Simulation summary

At the r2SCAN level, an H atom (of a hydroxyl; nearest O at 0.971 and 2.18 Å; its O has Zn at 1.97 Å (which has 4 O), In at 2.12 Å (6 O)) at interstitial H (charge +1; as a hydroxyl; nearest metals Zn at 2.4 Å, In at 2.7 Å, Zn at 2.9 Å, Ga at 3.0 Å and Zn at 3.0 Å) in amorphous InGaZnO4 (cooled at 3 K/ps) (remark: such values missed their lab check, which had only other elements; a learned potential made the glass; includes a lasting rearrangement of the glass) shows a ²H quadrupolar coupling constant (C_Q) of 0.278 MHz and an EFG tensor asymmetry of 0.06.